First-principles data

When wurtzite AlN alloyed with Sc at 8.33% of the cation sites ((0001) film, -1% biaxial strain, one Al44Sc4N48 SQS) is calculated with HSE06 on r2SCAN+rVV10 geometries (remark: this method missed its lab check), the calculated band gap (counting any defect levels) is 5.69 eV.
We ran HSE06 on r2SCAN+rVV10 geometries on a 4-layer stack of BN in Ab Bc Ab Bc stacking (stacking listed bottom to top, anions in uppercase) (remark: not checked against measurements) and found that its calculated band gap is 5.68 eV.
When polar orthorhombic ZrO2 (space group 29) with cation-site Ba at 3.12% and compensating O vacancies on 1.56% of the O sublattice ((001) film, +2% biaxial strain, one Zr31BaO63 SQS) is calculated with DFT (PBEsol) (remark: not checked against measurements), the calculated band gap (counting any defect levels) is 3.58 eV.
We ran r2SCAN meta-GGA on wurtzite AlN co-doped with Mg (16.7% of cation sites) and Ta (8.33% of cation sites) ((0001) film, +2% biaxial strain, one Al36Mg8Ta4N48 SQS) (remark: the same calculation in HSE06 missed its lab check) and found that its calculated band gap (counting any defect levels) is 2.53 eV.